DFT results

Formula & Space group & System & Functional & D(E) averaged from about 0.4 eV below to about 0.4 eV above E$_{F}$ [states/eV per atom] & Total magnetization of the cell [μB] & Largest local spin magnetic moment μ$_{spin}$ [μB] \\
\hline
Al$_{2}$Ir$_{3}$Mn & P4/mmm & substitutional gallium on the aluminum site, 1-in-8 replacement & DFT-PBEsol & 0.422 & 0.055 & 3.413 \\